DFT results

Task: estimate the DFT-PBEsol result for the band of the Si-O stretch of OH bonded to Si (mixed with the motion of the slab's own bonds; bend of OH bonded to Hf and Si; 6 modes per cell) at the reacting site after the step O-H* + Hf(OiPr)4 → O-Hf(OiPr)3* + iPrOH on α-cristobalite SiO2(101) slab bearing 4.9 single silanols (≡Si-OH) per square nanometer of surface (1.6 nm² cell) (remark: such values missed their lab check in r2SCAN+rVV10; another conformer than in r2SCAN+rVV10; the product may have lower forms).
Answer: harmonic wavenumber (intensity-weighted mean) 957 cm-1